low-density a-InGaZnO4 (ρ = 5.24 g/cm³), Zn atom (bonded to 4 O; 2.47 Å from the defect) at interstitial H (charge -1; as a hydroxyl; nearest metals Zn at 2.5 Å, In at 2.7 Å, In at 2.7 Å, Zn at 3.1 Å and In at 3.3 Å) by LAK on r²SCAN geometries (remark: such values missed their lab check; a learned potential made the glass; it may ionize in a larger cell; metals trap two of the electrons, and in HSE06 such forms are almost never as stable as charge +1; includes a lasting rearrangement of the glass) -> nuclear quadrupole coupling constant C_Q of ⁶⁷Zn 16.5 MHz